Calculated properties

crystal; case; method; remark; computed mean energy of the third-lowest minority-spin impurity band in the gap (above the valence band edge) [eV]; computed bottom of the third-lowest minority-spin impurity band in the gap (above the valence band edge) [eV]; computed top of the third-lowest minority-spin impurity band in the gap (above the valence band edge) [eV]; filling of the third-lowest minority-spin impurity band in the gap [%]; share on Bi of the third-lowest minority-spin impurity band in the gap [%]; share on Bi's neighbors of the third-lowest minority-spin impurity band in the gap [%]
4H-SiC (P63mc) with a substitutional Bi concentration of 3.0×10²¹/cm³ (6.25% of C lattice sites); uncharged dopants in a regular array, each on a hexagonal site next to 4 silicon atoms, r2SCAN lattice as before doping, 3m symmetry at the dopant, SOC ignored; LAK on r²SCAN geometries; "not checked against measurements; another form is close in energy, and other methods may prefer it; the valence band edge is ill-defined"; 2.03; 1.80; 2.54; 28; 33; 23